Calculated properties

* amorphous In-Zn oxide (In:Zn = 1:3), O atom (bonded to 2 In and 2 Zn; 3.69 Å from the defect) at an O vacancy holding one H (charge +1; as H on metal; the missing O was bonded to 4 Zn; nearest metals Zn at 1.7 Å, Zn at 2.0 Å, Zn at 2.4 Å, Zn at 2.6 Å and Zn at 3.4 Å): LAK on r2SCAN geometries (remark: such values missed their lab check; a learned potential made the glass; includes a lasting rearrangement of the glass) ¹⁷O quadrupole coupling C_Q (eQV_zz/h) 1.89 MHz
* removal of NH3 from gaseous AlH3(NH3) to leave AlH3: PBE0-D3(BJ)//ωB97X-D3(BJ) (remark: not checked against measurements) BDE at 0 K 1.16 eV